RPBE//rev-vdW-DF2 predicts that Mo((CH3)3CN)2(N(CH3)2)2 adsorbed on Mo(110) precovered with 3.4 N(CH3)2 per nm² (1.75 nm² cell) (remark: the same calculation in rev-vdW-DF2 missed its lab check on clean surfaces; it binds differently on the clean surface) has a weakening of adsorption relative to the clean surface (positive if weaker) of 1.73 eV.